| Formula | Symmetry | System | Method | Remark | Result |
|---|---|---|---|---|---|
| Ga₂Ca | - | (10-10)-oriented film, thickness ~8 Å, In replacing the outermost Ga atoms | PBEsol+D3(BJ) | - | calculated bandgap 0.0 eV |
| AlAg₃Cu₂ | P2/m | - | DFT-LDA | - | average volume per atom 14 Å^3/atom |
| Bi₂Sb₄Se₆Te₃ | - | P substitutional on Se (next to 3 Sb) in a sheet, site fraction 1/12 | DFT (PBE) | - | substitutional energy 1.4 eV |
| Al₂Ga₃As₅ | R3m | neutral Ga vacancy (site 3 of 3), simulation box of 40 atoms | DFT (r2SCAN) | doubtful: the moment doesn't fit the electron count, so bands are partly filled on this k-mesh | M_tot per cell 0.663 Bohr magnetons; largest local spin magnetic moment μ_spin 0.155 Bohr magnetons |
| zincblende SiGe(110) surface | - | 6.0-Å-thick slab passivated with hydrogen | PBE0@PBE | - | ionization potential (IP) 5.5 eV |
| nickel(001) surface | - | 10.5 Å slab | DFT (PBE) | - | magnetic moment per atom 0.7 Bohr magnetons per atom |
| WMoSSe3 | P3m1 | neutral W vacancy, 24-atom cell, from the pure elements | rev-vdW-DF2 | - | ΔEf 4.6 eV |
| SnPb₂Se₃(100) surface | I4/mmm | 4.3 Å slab | hybrid DFT (HSE06) | - | electron affinity (EA) 3.2 eV |
| wurtzite cadmium(II) telluride | P6₃mc | neutral H at an interstitial site, 36-atom host supercell, Te-rich regime | DFT (PBE) | doubtful | ΔEf 1.6 eV |
| Ga₂SeS | P-3m1 | neutral Ga vacancy (site 4 of 4), simulation box of 48 atoms | PBE+D3(BJ) | - | mean radial shift ⟨Δr⟩ of the defect's first neighbours (negative if inward) -0.649 Å; largest host-atom relaxation distance 1.188 Å |
| zirconium monosulfide | Pmmn | Hf substitutional on Zr, +1% equibiaxial strain parallel to (100), Hf doping level 12.5% | DFT (PBE) | - | D(E) averaged from about 0.4 eV below to about 0.4 eV above EF 0.602 states/eV per atom |
| ZnSiN2 | P3m1 | - | PET-MAD-S 1.6 (machine-learned potential) | - | heat of formation -0.7 eV/atom |